- low-density amorphous InGaZnO₄ (5.24 g/cm³), O atom (bonded to 4 In; 3.60 Å from the defect) at an O vacancy (charge +2; the missing O was bonded to 1 In and 2 Ga; nearest metals Ga at 1.9 Å, Ga at 2.2 Å, In at 2.7 Å, Ga at 3.2 Å and Zn at 3.5 Å): HSE06 on r2SCAN geometries (remark: such values missed their lab check; a learned potential made the glass) quadrupole coupling C_Q of ¹⁷O 0.91 MHz